With hybrid DFT (HSE06), we obtain for Zn2Ta3NbN8 (R-3m) (remark: doubtful: it includes the strain energy of another functional's geometry) a mixing enthalpy with respect to Fd-3m ZnTa2N4 and Fd-3m ZnNb2N4 of -0.561 meV atom⁻¹.
With mBEEF, we obtain for Zn2TaNb3N8 (R-3m) (remark: doubtful: the cell and its end members may not have kept one structure) a mixing enthalpy with respect to Fd-3m ZnTa2N4 and Fd-3m ZnNb2N4 of 0.222 meV atom⁻¹.